With PBE, we obtain for rhombohedral HfSnO4 in R-3m, no. 166 an atomic volume of 11.3 Å3/atom.
Calculations on monoclinic Nb2O4Se in C2/m, no. 12 (at a pressure of 6 GPa) with LDA yield a DOS within ~0.2 eV of E_F of 0.399 states/eV per atom.
With PBE, we obtain for orthorhombic TiVGe2 in Pmmm, no. 47 (at a pressure of 3 GPa) a DOS within ~0.2 eV of E_F of 0.733 states/eV per atom.
With r2SCAN+rVV10, we obtain for monoclinic LiCuO2 in C2/m, no. 12 (at a pressure of 10 GPa) an atomic volume of 8.3 Å3/atom.
With PBE0@PBE, we obtain for orthorhombic aluminum tantalate in Cmc21, no. 36 a calculated energy gap of 5.81 eV.
With PBE+D3(BJ), we obtain for trigonal ordered In0.25Ga0.75Te in P3m1, no. 156 (remark: doubtful: the gap is so narrow that the bands may be inverted) a hole effective mass m_h* harmonically averaged over directions of 0.092 m_e.
Calculations on Hf2TiGeO8 in Cm with mBJ yield a calculated E_g^dir of 3.851 eV.
With PET-OMAD-S (machine-learned potential), we obtain for monoclinic BiSbSe3 in Cc, no. 9 (remark: doubtful: it relaxed to a cell whose proportions differ from the given one's by over 8%) an atomic volume of 26.8 Å3/atom.
Calculations on hexagonal indium in P63/mmc, no. 194 with WC+SOC yield a DOS within ~0.2 eV of E_F of 0.412 states/eV per atom.
With PBEsol+SOC, we obtain for zincblende gallium bismuthide in F-43m, no. 216 (-3% biaxial strain parallel to (110), zero out-of-plane strain) a calculated energy gap of 0.00 eV.
Calculations on orthorhombic MoSi2C3 in Imm2, no. 44 with PBE yield an a-axis length of 3.053 Å, a b of 9.653 Å, a length of lattice vector c of 4.632 Å, a D_calc of 4.577 g/cm3 and an average nearest-neighbor distance of 1.916 Å.
Calculations on rhombohedral InBAsSb in R3m, no. 160 with PBE yield an a-axis length of 4.026 Å, a length of lattice vector c of 20.35 Å, a D_calc of 5.620 g/cm3 and an average nearest-neighbor distance of 2.296 Å.